First-principles data

Compound; Space group; System; Method; Remark; Net moment [μB per atom]
Ru2Co5; R-3m, no. 166; -; r2SCAN+rVV10; -; 1.43
MnPd2PtNi4; P4/mmm, no. 123; -; LDA; -; 0.66
VNbO4; C2/c, no. 15; -; r2SCAN; -; 0.33
Mg4ZrTaFe2Rh8; I4/mmm; -; OFR2; -; 0.55
Nb2Re2Se5Te3; P3m1, no. 156; fixed Pt2Re2Se5Te3 cell; HSE06; -; 0.13
ferberite (FeWO4); P2/c; -; LDA+U; -; 0.67
ScBi3Fe2O9; C2/m, no. 12; -; r2SCAN; -; 0.52
FePdSb; P4/nmm, no. 129; up-up-down-down antiferromagnetic order; HSE12; -; 0.00
CuAs2O6; P-1, no. 2; uniaxial strain ε = -2.4% along [010]; r2SCAN+D3(BJ); -; 0.11
Pt4Ni2Pd3; Immm, no. 71; -; MS0; -; 0.37
MnIrCoPb; F-43m, no. 216; -; r2SCAN; -; 1.32
Co2Ag2Ir3; Cm, no. 8; -0.8% biaxial strain parallel to (001); PBEsol; -; 0.56
TiFeCo4; F-43m; -; r2SCAN; doubtful; 1.42
MnPt9Au2; P4/mmm, no. 123; +1.5% (100) biaxial strain, out-of-plane dimension fixed; r2SCAN; -; 0.46
Fe2Co5Ni5; C2/m, no. 12; -1% biaxial strain parallel to (010); HSE06; -; 1.64
CoNiAl; P3m1; -; vdW-DF-cx; -; 0.57